DFT results

diffusion of the pair of substitutional Mg and a vacancy on Si sites along the (131) twin boundary in C54 TiSi2, with a the shortest axis and c the longest / DFT (PBEsol) (remark: not checked against measurements) / diffusion barrier along [10$\bar{1}$] 1.71 eV / migration activation energy in-plane, at right angles to [10$\bar{1}$] 2.55 eV / excess migration barrier over bulk for the easiest direction 0.57 eV / migration barrier in the easiest direction minus the bulk's, plus the segregation energy -1.25 eV
hydroxylated α-Al2O3(0001), with 15.3 bridging OH per nm², band of the bend of OH bonded to two Al (mixed with the bend of OH bonded to two Al and Hf; the 2nd highest in wavenumber of 3 such; 5 modes per cell) at the reacting site before the step O-H* + (O)2HfCl2* → (O)3HfCl* + HCl (earlier: HfCl4 binds at O-H and loses Cl as HCl, then the grafted group loses Cl as HCl to another O-H), 1.4 nm² cell / DFT (PBEsol) (remark: such values missed their lab check in r2SCAN+rVV10) / intensity-weighted harmonic frequency ΣI_iω_i/ΣI_i 883 cm^-1
gaseous Ti(MeCp)H3⁺, doublet, rearranged, cation of: trihydrido(methylcyclopentadienyl)titanium / ωB97X-D3(BJ) / shortest titanium–carbon distance 2.343 Å / shortest titanium–hydrogen distance 1.691 Å
reaction cyclo[CCCH2CCHCHCHCH]* → CH2CCHCHCHCHCC* on Al/Cu-terminated θ-CuAl2(101) / optB88-vdW//rev-vdW-DF2 (remark: not checked against measurements) / reaction energy with each species adsorbed separately 0.02 eV